Calculated properties

SevenNet-l3i5 (machine-learned potential) gives Y4In3Cu intermetallic (space group Im-3m) a formation energy from the elements of -0.4 eV per atom. DFT (PBEsol) predicts that the (11-20) surface plane of indium gallium aluminum phosphide (InGa3AlP5) (space group R3m) (7.8 Å film) has an ionization potential of 5.4 eV. HSE06@PBE gives a sheet of HfZrSe4 (space group P21/m) (1 layer) a calculated lowest direct band-gap energy E_dir of 1.282 eV. DFT (PBEsol) predicts that TiSnS4 (space group Imma) has a lattice constant a of 6.853 angstrom, a unit-cell parameter b of 7.304 angstrom, a lattice parameter c of 10.16 angstrom, a theoretical density of 3.851 g cm⁻³, an average nearest-neighbor distance of 2.454 angstrom and a shortest interatomic distance of 2.417 angstrom.